| compound | method | result |
|---|---|---|
| Σ5(310) boundary in Co with B segregated interstitially at both position 1 and position 3 | PET-OMATPES (a learned potential) | segregation energy normalised per defect -2.06 eV; grain-boundary energy γ_GB -1.94 J m⁻²; grain boundary excess volume 0.633 Å |
| Cu Σ11(113) grain boundary with C substituted at the tight site | PET-MAD (a learned potential) | segregation energy normalised per defect 0.157 eV; grain boundary excess volume 0.753 Å |
| Rh Σ3(111) GB with interstitial Si at site 1 | PET-MAD (a learned potential) | segregation energy normalised per defect -0.156 eV; grain-boundary energy γ_GB -0.35 J m⁻²; grain boundary excess volume 1.65 Å |
| (20-21) grain boundary in Ru with O at interstitial sites 1 and 3 | r2SCAN (on a learned potential's structure, coarse mesh) | segregation energy normalised per defect -1.29 eV; grain-boundary energy γ_GB -0.717 J m⁻² |
| vacancy-containing (10-11) grain boundary in ruthenium (expanded site and compressed site both vacant) | PET-MAD (a learned potential) | segregation energy normalised per defect -2.26 eV; grain-boundary energy γ_GB 0.4 J m⁻²; grain boundary excess volume 0.0715 Å |
| Σ5(210) grain boundary in Rh with P at interstitial site 1 and substitutional Si at the tight site | PET-MAD (a learned potential) | segregation energy normalised per defect -1.43 eV; grain-boundary energy γ_GB -1.47 J m⁻²; grain boundary excess volume 1.58 Å |
| Ru (20-23) grain boundary with C at interstitial site 1, substitutional S at the loose site and a vacancy at the tight site | PET-MAD (a learned potential) | segregation energy normalised per defect -1.28 eV; grain-boundary energy γ_GB 0.684 J m⁻²; grain boundary excess volume 0.926 Å |
| a Σ9(221) grain boundary in Mo with its roomy atom taken out and S for its tight atom | PET-MAD (a learned potential) | segregation energy normalised per defect -2.50 eV; grain boundary excess volume 0.542 Å |